Simulation summary

crystal, system, method, remark, angle through which the reflected Ar projectile is deflected from its original direction [degrees]
reorganized amorphous Si3N4 network with fluorine and NH present, "one impact of a neutral 50 eV Ar atom, incident at 55° from the normal, on a line that passes 0.90 Å from H 0.7 Å above the top and 0.89 Å from N at the top, slab at 0 K", r2SCAN molecular dynamics, "not checked against measurements; one trajectory, not a mean; a learned potential made the glass", 102